Computed values

With PBEsol + transition-state theory with r2SCAN vibrations, we obtain for Ca–vacancy pair on the Si sublattice in CaSi in Cmcm, No. 63 (remark: the same calculation in r2SCAN missed its lab check on diffusion in compounds; a lower path may exist) a log10 D_d ∥ b (defect diffusivity in cm²/s, T = 300 °C) of -26.8.

Calculations on the gas-phase protolysis Ru(C2H5)Cp(CO)2 + HCl → RuCpCl(CO)2 + C2H6 with r2SCAN-D4//ωB97X-D3(BJ) (remark: the same calculation in ωB97M-V missed its lab check on activation energies; one step's saddle wasn't found in DFT) yield a H(TS) − ΣH(isolated starting reactants) at 298 K for step 1 of 2 on the singlet path of 73.0 kJ/mol.

With DFT-r2SCAN, we obtain for a Zn atom (neighbours O at 1.95, 1.99, 2.06 and 2.12 Å; nearest metal Zn at 2.86 Å; 2.29 Å from the defect) at interstitial H (charge 0; as H on metal; nearest metals Zn at 1.7 Å, Zn at 2.3 Å, In at 2.7 Å, Ga at 2.7 Å and Zn at 3.0 Å) in amorphous mixed oxide of indium, gallium and zinc in the atomic proportions 1:1:2 (remark: a learned potential made the glass; this form is never the stable one in HSE06) an integrated s spin density within the atom's PAW sphere of -0.004 electrons, a p component of the local spin magnetization in the PAW sphere of -0.004 electrons and a n_d↑ − n_d↓ in the atom's PAW sphere of 0.005 electrons.

With DFT-HSE06, we obtain for V_O near the a-SiO2/a-InGaZnO4 interface (site with 1 Ga, 1 In and 1 Si neighbors in amorphous InGaZnO4, 0.8 Å away from interface 1) (remark: one site in one model) a net spin moment, q = 0 of 0.00 μB and a minimum Si-In distance across the vacancy (q = 0) of 2.64 angstrom.

Calculations on an interstitial N2 molecule in amorphous Ga-Zn oxide (Ga:Zn = 1:1) (at a site beside a void where it rests at charge 0 as an N2 molecule, with N bonded to no metal, and N bonded to no metal, Fermi level at the conduction band minimum, against N2 gas) with DD-PBE0 (remark: a learned potential made the glass; not checked against measurements; without dispersion; one site in one model) yield a formation energy of the defect in the 0 charge state of 0.99 eV.

With DFT (LDA), we obtain for polar o-HfO2 with 12.5% of the cations replaced by Ce ((111) epitaxial film, -2% biaxial strain, alloy modeled by one Hf28Ce4O64 SQS) (remark: not checked against measurements) an orientationally averaged static dielectric constant, clamped cell of 23.2, a clamped out-of-plane dielectric constant of the film (static) of 24.3, an average ion-clamped dielectric constant ε_∞ of 5.53, a static dielectric tensor component ε_11 at fixed strain, with 1 along the long axis a of 20.3, a κ along b (static, fixed strain) of 24.5 and a κ along the polar axis c (static, fixed strain) of 24.9.

Calculations on the formation of the AlH2(AsH3)⁺/H⁻ ion pair in electron collisions with free AlH3(AsH3) molecules with ωB97M-V//ωB97X-D3(BJ) (remark: not checked against measurements) yield a thermochemical reaction threshold ΔE(0 K) of 8.73 eV.

Calculations on a single Y atom adsorbed on a suspended h-BN monolayer with DFT-HSE06 (remark: such sites, shapes and spins missed their lab check) yield a N_↑ − N_↓ (q = +2) of 1 μB, a d(Y–N) to the nearest neighbour at q = +2 of 2.46 angstrom, a Bader partial charge on the Y atom, cell charge +2 of 1.63 e, a N_↑ − N_↓ (q = +1) of 2 μB, a d(Y–N) to the nearest neighbour at q = +1 of 2.60 angstrom and a Bader partial charge on the Y atom, cell charge +1 of 0.99 e.

Calculations on Al(EtCp)I adsorbed on Al/Co-terminated CoAl(110) with rev-vdW-DF2 yield a minimum adsorbate–surface Al–Co distance of 2.42 angstrom, a shortest Al-Al bond length at the adsorbate/surface interface of 2.53 angstrom, a minimum adsorbate–surface C–Co distance of 2.08 angstrom, a minimum adsorbate–surface C–Al distance of 2.29 angstrom, a length of the longest C-C bond within the adsorbed species of 1.54 angstrom and a r(Al–C) within the adsorbate of 2.20 angstrom.

With LDA on r2SCAN geometries, we obtain for slip by [100] on (013) in WSi2 in I4/mmm (between atomic planes 2.00 Å apart) (remark: not checked against measurements) an unstable SFE with out-of-plane relaxation only of 3192 mJ/m².

Calculations on a short-circuited Ru(0001)/Hf0.5Zr0.5O2(111)/Ru(0001) capacitor with a polar Pca2_1 film (d = 6 cation planes, ordered cation sublattice, hcp Ru strained to be commensurate with the film, one domain, abrupt junctions, P referred to cubic fluorite, added N to outermost cation ratio of 1/2 at the top junction, P↑ (toward the top)) with r2SCAN+rVV10 (remark: not checked against measurements) yield a ΔΦ_Bn (top interface, vs. stoichiometric interface) of 0.14 eV.

With ωB97X-D3(BJ), we obtain for gaseous BMe(OEt) (name: ethoxo(methyl)boron) a B(center)–C(ligand) distance of 1.569 angstrom, a B–O interatomic distance of 1.336 angstrom and a C–B–O interatomic angle of 124 degrees.